Computed values

| formula | symmetry | system | theory | remark | result |
|---|---|---|---|---|---|
| clean (010)-oriented NiSi surface (Pnma convention, b shorter than a and c) | - | surface Ni atom (bonded to 5 Si, and to 2 Si of the adsorbate; 0.3 Å above the adsorbate-free surface's top heavy atom) beside intact adsorbed Si2H6, θ = 0.89 nm⁻² | RPBE ΔSCF on r2SCAN+rVV10 geometries | its lab check passed, but had no case like this; the thin slab distorts; the surface is metastable, as it has a lower form; its calibration, in a metal, may not carry over; at best metastable, as a reacted form is lower | Ni 2p3/2 core-level binding energy relative to EF (calibrated against one experimental peak) 853.44 eV |
| H_i in a-In-Ga-Zn-O (In:Ga:Zn = 3:1:1) | - | N = 168 atoms, sample 3 | HISS + transition-state theory with r2SCAN prefactors | a learned potential made the glass; the activation energy is too high, to judge by measurements; corrected for the glass's own relaxation | log10 of the defect diffusivity in cm²/s, charge +1, 100 °C -19.8; log10 of the defect diffusivity in cm²/s, charge +1, 200 °C -15.7; log10 of the defect diffusivity in cm²/s, charge +1, 300 °C -13.0; log10 of the defect diffusivity in cm²/s, charge +1, 400 °C -11.2 |
| dehydrated amorphous SiO2 with 1.4 free OH groups per nm² and strained, exposed Si atoms | - | reaction O-H* + AsH3 → O-AsH2* + H2, A = 1.45 nm² per cell | optB88-vdW//r2SCAN+rVV10 | not checked against measurements; one patch of a glass that a learned potential made; the slab has a lower form | reaction energy before product desorption, relative to the separated reactants 0.01 eV; reaction energy between isolated reactants and isolated products 0.05 eV; reaction energy for desorption of the gaseous product 0.04 eV |
| O vacancy near the interface of the (001) face of monoclinic HfO2 on amorphous SiO2 | - | interface 1, 3.4 Å deep in monoclinic HfO2, 3 bonds to Hf | HISS | one site in one model; shallow levels aren't counted; the defect moves or rebonds away from this site | stable charge state with the Fermi level at the VBM of monoclinic HfO2 2 e; charge state of lowest formation energy, Fermi level at the CBM of monoclinic HfO2 -2 e |
| clean (100) surface of TiN | - | bis(ethylcyclopentadienyl)ruthenium adsorbed on a full inhibitor layer of butylamine (bound by BuNH2 → C4H10N* + ½ H2; 5.6 per nm²), less one molecule per cell,, A = 1.78 nm² per cell | transition-state theory on optB88-vdW//r2SCAN+rVV10 | not checked against measurements; with estimated vibrations | Arrhenius Ea for molecular desorption at 250 °C 1.02 eV; 150 °C rate constant for desorption as the intact molecule, as log10(k/s⁻¹) 6.0; 250 °C rate constant for desorption as the intact molecule, as log10(k/s⁻¹) 8.4; 350 °C rate constant for desorption as the intact molecule, as log10(k/s⁻¹) 10.0 |
| gas-phase reaction Al(dmap)Cl2 → AlCl2 + dmap | - | dmap: 1-dimethylamino-2-propoxide | a collision-limit estimate on CCSD(T)//PBE0-D3(BJ) with Lindemann falloff | not checked against measurements | upper bound on the rate constant as log10(k/s⁻¹), 300 °C, 100 Pa N2 -35.3 |
| indium gallium zinc oxide (InGaZnO4) | P2/m | interstitial Ag atom (Ag_i), cation-ordered structure, lowest-energy configuration along the migration path | hybrid DFT (HSE06) | a rival form or path lies close; not checked against measurements | lowest principal elastic dipole moment at charge +1 and EF = Ev (positive sign: defect expands the lattice) 17.3 eV; intermediate principal value of the elastic dipole tensor (positive = expansive) for charge state +1, Fermi level at the VBM 19.2 eV; largest principal value of the elastic dipole tensor in charge state +1 with the Fermi level at the VBM (positive for lattice expansion) 30.8 eV |
| amorphous TiO2 with 4.1 OH per nm² | - | tetrakis(dimethylamido)hafnium adsorbed on a full inhibitor layer of acetic acid (bound by AcOH + OH* → C2H3O2* + H2O; 4.1 per nm²), less one molecule per cell,, 1.46 nm² cell, gas at 10 Pa | transition-state theory on HSE06-D3(BJ)//r2SCAN+rVV10 | not checked against measurements; one patch of a glass that a learned potential made; with estimated vibrations | common logarithm of the fraction of sites occupied by the intact molecule at equilibrium at 250 °C, disregarding reactions -8.8 |